Calculated properties

## a-Si₃N₄ surface at coverages of 4.3 nm⁻² for NH₂ and 4.3 nm⁻² for NH, etch step (*N)SiF3 + HF(g) + H2O(g) → *NH + H2O(g) + SiF4(g) (HF breaking the last Si-N back bond, with H2O as the proton's relay; once the site has reacted with 2 HF), scission of the 1.67 Å bond at the Si with starting bonds Si-F 1.58, 1.58, 1.58 Å and Si-N 1.67 Å, in-plane cell area 1.16 nm²
r²SCAN+rVV10 results
remark: one patch of a glass that a learned potential made; one site of one small amorphous model; the surface is metastable, as it has a lower form
energy of the highest occupied state of the initial slab, referenced to vacuum: -5.13 eV
energy of the lowest unoccupied state of the initial slab, referenced to vacuum: -1.17 eV

## m-HfO₂, nitrogen-niobium pair (Nᵢ–Nb_Hf), charge-state-specific ground-state geometry
DD-r²SCAN results
remark: the pair may not be bound; the supercell may bias an open shell's anisotropy; not checked against measurements
P_min (q = +3, E_F at VBM), lowest principal value of the elastic dipole tensor P_ij (P > 0 for expansion): -4.7 eV
intermediate principal value of the force dipole tensor (elastic dipole, positive for dilation of the crystal) in the +3 charge state, E_F at the valence band top: 3.7 eV
P_max(q = +3, E_F = E_VBM), largest eigenvalue of the elastic dipole tensor (positive = expansion): 8.5 eV

## Si-Si bond cleavage in SiH(SiH₃)₂-SiH₃ (a cluster model of silicon) by HF₂⁻ in aqueous solution, microsolvated with 1 extra H2O, 1 mol·L⁻¹ etchant, associative (via adduct)
DLPNO-CCSD(T)/CBS//B3LYP-D4 plus ωB97M-V/SMD solvation results
remark: this method missed its lab check; in ωB97M-V/SMD it lies below a neighboring minimum, so is no barrier from that side; with so few waters the separated reactants lie too high, so the etchant seems too reactive
relative Gibbs energy of the third transition state (hydrogen transfer, 25 °C, separated reactants = 0): 110.5 kJ/mol

## F-adsorbed Rh(111) (θ = 16.1 F/nm², initially adsorbate-free surface), reaction HF(g) → F(surface) + 1/2 H2(g), 0.75 nm² slab cell
rev-vdW-DF2//r²SCAN+rVV10 results
remark: r2SCAN+rVV10 missed its lab check; a rebuilt layer, which a real surface needn't reach; r2SCAN+rVV10's magnetism here may be an artefact
coverage-averaged reaction energy, 0 → this coverage: 0.53 eV

## gas-phase reaction MoOCl4 + Si(OCH3)(OSiH3)3 → Mo(OSi(OSiH3)3)(CH3O)Cl4, second reactant: a molecular model of a methoxy group; surface modeled: silica
transition-state theory with Eckart tunneling on PBE0-D3(BJ)//ωB97X-D3(BJ) (ωB97X-V for some structures) results
remark: not checked against measurements
log₁₀ of the rate coefficient in cm³ molecule⁻¹ s⁻¹ at 100 °C in the high-pressure limit: -25.8
log₁₀ of the rate coefficient in cm³ molecule⁻¹ s⁻¹ at 200 °C in the high-pressure limit: -24.0
log₁₀ of the rate coefficient in cm³ molecule⁻¹ s⁻¹ at 300 °C in the high-pressure limit: -22.8
log₁₀ of the rate coefficient in cm³ molecule⁻¹ s⁻¹ at 400 °C in the high-pressure limit: -21.9

## monoclinic ZrO₂ (P2₁/c, monoclinic), gold-on-zirconium substitution (Au_Zr), total spin moment of 0 μB in the -1 charge state and 1 μB in the -2 charge state
DD-r²SCAN + one-dimensional multiphonon theory with HSE06 coupling results
remark: depends on where the coupling is taken; such values missed their lab check badly, and real capture can be far faster
direct NMP electron capture cross section, 300 K, charge state -1: 4.3e-20 cm²

## the reaction Co(CO)2(NO)* → Co(CO)2* + NO* on Co/Si-terminated CoSi2(110)
harmonic transition-state theory on r²SCAN+rVV10//rev-vdW-DF2 results
remark: the same calculation in rev-vdW-DF2 missed its lab check on barriers
log10 k_fwd (s⁻¹) at 200 °C: 6.0

## otherwise H-covered Al₀.₅Ga₀.₅N(0001), reaction NH3(g) + CH3* → NH2* + CH4(g) (exchange with a surface group; the molecule's H atom bonds to the surface group's C atom, and the rest of the molecule stays on the surface) at a surface Ga atom, H on three top atoms in four, a neighbouring Ga bears H, 1.02 nm² cell
HSE06-D3(BJ)//r²SCAN+rVV10 results
remark: not checked against measurements; one random arrangement of the alloy
transition-state energy above the adsorbed reactants: 1.60 eV
energy of the activated complex with the isolated reactants taken as zero: -0.79 eV
reverse activation energy relative to the adsorbed products: 0.60 eV